Q: What does MS-B86bl give for SrGaP [P4/nmm, no. 129]?
A: The D(E) averaged from about 0.2 eV below to about 0.2 eV above E_F is 0.181 states/eV per atom.

Task: estimate the GGA-PBEsol result for MgBeZn₂Te₄ [R3m, no. 160] ((10-10) plane strained biaxially by -2.4%).
Answer: minimum optical phonon frequency ω_min at the Γ point (imaginary modes negative) 27.85 cm^-1